Simulation summary

Q: What does RPBE at r2SCAN's lattice give for the Te_Si–S_Si pair in Si (charge +1, nearly C3v symmetry)?
A: The mean S–Si distance over 3 neighbors of the defect S atom in a 64-site cell with one k-point is 2.305 Å.